Calculated properties

OH-terminated m-HfO2(001) (7.6 bridging OH nm⁻²), F atom (bonded to Si, and to Hf of the surface) of intact adsorbed SiF4, coverage 0.95 per nm² | r²SCAN ΔSCF on r²SCAN+rVV10 geometries (remark: its lab check passed, but had no case like this) | core-level F 1s binding energy (from the vacuum level of the adsorbate-free surface, calibrated to one measured line): 690.69 eV